DFT results

Calculations on YAl4N5 (Pmn21) with r²SCAN yield a density of 3.88 g/cm3, a formation energy ΔEcp relative to the most competing phases of 102 meV atom⁻¹ and an atomization energy per atom of 5.84 eV per atom.

With r2SCAN+rVV10, we obtain for FeBSe3 (Cc) a density of 5.23 g/cm3, a formation energy ΔEcp relative to the most competing phases of 100 meV atom⁻¹ and an atomization energy per atom of 4.07 eV per atom.

With r2SCAN+U, we obtain for AlVBO5 (P21/c) a density of 3.96 g/cm3 and a formation energy ΔEcp relative to the most competing phases of -2 meV atom⁻¹.

Calculations on Th2HfZr3Se6S6 (P1) with r2SCAN+rVV10 yield a density of 5.78 g/cm3, a formation energy ΔEcp relative to the most competing phases of 89 meV atom⁻¹ and an atomization energy per atom of 5.77 eV per atom.

Calculations on Fe2Ni (I4/mmm) with r²SCAN yield a density of 8.15 g/cm3, a formation energy ΔEcp relative to the most competing phases of 62 meV atom⁻¹, an atomization energy per atom of 4.68 eV per atom and a DOS(EF) of 1.08 per eV per atom.

Calculations on TlGeSe3 (Cc) with r²SCAN yield a density of 5.53 g/cm3, a formation energy ΔEcp relative to the most competing phases of 29 meV atom⁻¹ and an atomization energy per atom of 3.06 eV per atom.

With r²SCAN, we obtain for NbPt3Si (P4/mmm) a density of 14.93 g/cm3, a formation energy ΔEcp relative to the most competing phases of 25 meV atom⁻¹, an atomization energy per atom of 6.39 eV per atom and a DOS(EF) of 0.36 per eV per atom.

With r2SCAN+rVV10, we obtain for cubic ruthenium tetroxide (without spin polarization) a density of 3.82 g/cm3 and an atomization energy per atom of 4.30 eV per atom. When RuO4 (monoclinic, C2/c) is measured, the density is 3.29 g/cm³ (relative density).

With r²SCAN, we obtain for Zr2Mn5Sn3 (P4/nmm) a density of 7.19 g/cm3, a formation energy ΔEcp relative to the most competing phases of 14 meV atom⁻¹, an atomization energy per atom of 4.00 eV per atom and a DOS(EF) of 0.49 per eV per atom.

With r2SCAN+rVV10, we obtain for TaCO4 (Immm) a density of 5.72 g/cm3, a formation energy ΔEcp relative to the most competing phases of 158 meV atom⁻¹ and an atomization energy per atom of 6.76 eV per atom.

With r2SCAN+rVV10, we obtain for TaNbSb2 (C2/m) a density of 10.02 g/cm3 and a formation energy ΔEcp relative to the most competing phases of 20 meV atom⁻¹.

Calculations on ScSbF6 (P42/mcm) with r2SCAN+rVV10 yield a density of 4.49 g/cm3, a formation energy ΔEcp relative to the most competing phases of 106 meV atom⁻¹ and an atomization energy per atom of 4.83 eV per atom.

Calculations on AgAu(OH)2 (Pca21) with r2SCAN+rVV10 yield a density of 8.09 g/cm3, a formation energy ΔEcp relative to the most competing phases of 86 meV atom⁻¹ and an atomization energy per atom of 3.43 eV per atom.

Calculations on SrCu3SbO5 (P2221) with r²SCAN yield a density of 5.73 g/cm3, a formation energy ΔEcp relative to the most competing phases of 75 meV atom⁻¹ and an atomization energy per atom of 4.46 eV per atom.

Calculations on vanadium dioxide (Cmcm) with r2SCAN+U yield a density of 3.86 g/cm3. When VO2 (P21/c) is measured, the density is 4.65 g/cm³ (specific gravity).

Calculations on TiTa3C (P4/nmm) with r²SCAN yield a density of 13.19 g/cm3, a formation energy ΔEcp relative to the most competing phases of 125 meV atom⁻¹, an atomization energy per atom of 7.55 eV per atom and a DOS(EF) of 0.98 per eV per atom.

With r2SCAN+rVV10, we obtain for SnS3 (P-421m) a density of 4.22 g/cm3, a formation energy ΔEcp relative to the most competing phases of 309 meV atom⁻¹ and an atomization energy per atom of 3.26 eV per atom.

Calculations on YSi5 (P3) with r²SCAN yield a density of 3.09 g/cm3, a formation energy ΔEcp relative to the most competing phases of 78 meV atom⁻¹, an atomization energy per atom of 4.82 eV per atom and a DOS(EF) of 0.18 per eV per atom.

With r²SCAN, we obtain for NiSi9 (R-3m) a density of 2.81 g/cm3, a formation energy ΔEcp relative to the most competing phases of 25 meV atom⁻¹, an atomization energy per atom of 4.75 eV per atom and a DOS(EF) of 0.13 per eV per atom.

With r2SCAN+rVV10, we obtain for Ag2Cd (Cmcm) (without spin polarization) a density of 10.22 g/cm3, an atomization energy per atom of 2.62 eV per atom and a DOS(EF) of 0.259 per eV per atom.

Calculations on Cs2NiFeO4 (P2221) with r2SCAN+U yield a density of 5.10 g/cm3 and a formation energy ΔEcp relative to the most competing phases of 38 meV atom⁻¹.

Calculations on Co2GeO5 (Pnnm) with r2SCAN+U yield a density of 4.85 g/cm3 and a formation energy ΔEcp relative to the most competing phases of 139 meV atom⁻¹.

With r²SCAN, we obtain for In3Ti2N5 (P3) a density of 6.40 g/cm3, a formation energy ΔEcp relative to the most competing phases of 92 meV atom⁻¹, an atomization energy per atom of 4.81 eV per atom and a DOS(EF) of 0.20 per eV per atom.

Calculations on TiRuO4 (P4/mmm) with r²SCAN yield a density of 6.39 g/cm3, a formation energy ΔEcp relative to the most competing phases of 253 meV atom⁻¹ and an atomization energy per atom of 5.73 eV per atom.

Calculations on palladium dioxide (P-3m1) with r2SCAN+rVV10 yield a density of 6.89 g/cm3, a formation energy ΔEcp relative to the most competing phases of 32 meV atom⁻¹ and an atomization energy per atom of 3.85 eV per atom. When PdO2 (rutile, P42/mnm) is measured, the density is 7.44 g/cm³ (powder, pycnometric).

With r²SCAN, we obtain for Cu2RuO6 (P-1) a density of 3.93 g/cm3, a formation energy ΔEcp relative to the most competing phases of 101 meV atom⁻¹ and an atomization energy per atom of 4.12 eV per atom.

With r2SCAN+U, we obtain for Pt2CrTiO6 (C2/m) a density of 9.02 g/cm3, a formation energy ΔEcp relative to the most competing phases of 38 meV atom⁻¹ and a DOS(EF) of 0.12 per eV per atom.

With r²SCAN, we obtain for AgGa2ZrO6 (Pc) a density of 6.29 g/cm3, a formation energy ΔEcp relative to the most competing phases of 76 meV atom⁻¹, an atomization energy per atom of 5.27 eV per atom and a DOS(EF) of 0.11 per eV per atom.

Calculations on In3C2F (P1) with r²SCAN yield a density of 5.59 g/cm3, an atomization energy per atom of 4.49 eV per atom and a DOS(EF) of 0.17 per eV per atom.

Calculations on Na8GeO3N2 (P1) with r²SCAN yield a density of 2.62 g/cm3, a formation energy ΔEcp relative to the most competing phases of 71 meV atom⁻¹ and an atomization energy per atom of 3.09 eV per atom.

With r²SCAN, we obtain for CaRu2O5 (P21/c) a density of 6.15 g/cm3, a formation energy ΔEcp relative to the most competing phases of 56 meV atom⁻¹, an atomization energy per atom of 5.30 eV per atom and a DOS(EF) of 0.25 per eV per atom.

With r²SCAN, we obtain for Ag5(HF2)2F8 (C2/m) a density of 5.20 g/cm3, a formation energy ΔEcp relative to the most competing phases of 45 meV atom⁻¹ and an atomization energy per atom of 2.91 eV per atom.